Simulation summary

Formula & System & Method & Remark & Electric quadrupole coupling constant C_Q of the O-17 nucleus [MHz] \\
\hline
amorphous In-Zn-O with In:Zn = 5:1 & O atom (bonded to 2 In and 1 Zn; to 3 In and 1 Zn without the defect; 3.67 Å from the defect) at interstitial H (charge +1; as a hydroxyl; nearest metals In at 2.6 Å, In at 2.6 Å, In at 2.6 Å, In at 2.8 Å and Zn at 2.8 Å) & HSE06 on r²SCAN geometries & such values missed their lab check; a learned potential made the glass; includes a lasting rearrangement of the glass & 5.58 \\
amorphous In-Zn-O with In:Zn = 2:1 & O atom (bonded to 4 In at 2.09 to 2.28 Å), defect-free, quenched sample 6 & LAK on r²SCAN geometries & such values missed their lab check; a learned potential made the glass & -2.30 \\